Computed values

Q: What does PBEsol give for hcp Mg (space group P63/mmc) (at 8 GPa)?
A: The lattice constant a is 3.026 Å, the lattice constant c is 4.849 Å, the density is 2.099 g/cm³, the mean distance to the nearest neighbour is 2.988 Å, the shortest distance from Mg to its first shell of neighbours is 2.988 Å and the longest distance from Mg to its first shell of neighbours is 3.026 Å.
In the lab, Mg (P63/mmc) at ambient pressure shows a = 3.2, c = 5.2 Å. In the lab, Mg (hex, P63/mmc) at ambient pressure shows a density of 1.74 g/cm³.